According to revTPSS, ordered TiNiGe₀.₂₅Si₀.₇₅ [Pm] (remark: doubtful: the average over energy may be far from the value at the Fermi level itself, and can even change the other way) has a density of states N(E) averaged over approximately EF ± 0.4 eV of 0.518 states/eV per atom.
According to optB88-vdW, Ti₅NbCo₄(110) [P4/mmm] (thickness t = 6.3 Å) has a computed electronic band gap of 0.0 eV.